Simulation summary

At the r2SCAN level, an O atom (bonded to 3 In and 1 Ga; 3.98 Å from the defect) at interstitial H (charge +1; as a hydroxyl; nearest metals Zn at 2.4 Å, Zn at 2.4 Å, In at 2.7 Å, In at 2.9 Å and Ga at 3.0 Å) in amorphous In-Ga-Zn oxide (In:Ga:Zn = 3:1:1) (remark: such values missed their lab check; a learned potential made the glass) shows a C_Q (e²qQ/h) of ¹⁷O of -1.78 MHz and an EFG asymmetry parameter η of 0.70.
According to LAK on r2SCAN geometries, an O atom (bonded to 1 Ga and 2 Zn; to 1 Ga and 3 Zn without the defect; 2.90 Å from the defect) at an O vacancy holding two H (charge 0; as two H on metals; the missing O was bonded to 2 Ga and 1 Zn; nearest metals Ga at 1.7 Å, Zn at 1.8 Å, Ga at 2.1 Å, Ga at 3.0 Å and Ga at 3.3 Å) in amorphous Ga-Zn oxide (Ga:Zn = 2:1) (remark: such values missed their lab check; a learned potential made the glass) has a C_Q (e²qQ/h) of ¹⁷O of 4.01 MHz.